Simulation summary

r²SCAN predicts that a Zn atom (bonded to 4 O; 3.40 Å from the defect) at interstitial H (charge -1; as H on metal; nearest metals Zn at 1.7 Å, Ga at 1.8 Å, Zn at 2.2 Å, Zn at 3.0 Å and Zn at 3.1 Å) in amorphous Ga-Zn oxide (Ga:Zn = 1:5) (remark: such values missed their lab check; a learned potential made the glass; usually not the lowest form at this charge) has a quadrupole coupling C_Q of ⁶⁷Zn of 27.1 MHz and a field-gradient asymmetry η of 0.16.